vanadium aluminum carbide MAX phase (10-10) [P63/mmc], 5.0 Å thick layer / r2SCAN meta-GGA (remark: doubtful) / density of states N(E) averaged over approximately EF ± 0.2 eV 0.562 states/eV per atom
WO2 (tungsten dioxide) [P63/mmc], 2D sheet, 1-layer-thick film / PBE0@PBE / ionization potential 7.11 eV
AuCoAs2 (11-20) [P-3m1], 3.8 Å thick layer / DFT (PBE) / average nearest-neighbor distance 2.386 angstrom / slab thickness between the outermost nuclei 2.415 angstrom / smallest interatomic separation 2.304 angstrom
MoSeTe [P63mc], 2D sheet, 1-layer-thick film / rev-vdW-DF2 (remark: doubtful) / ionization potential 5.72 eV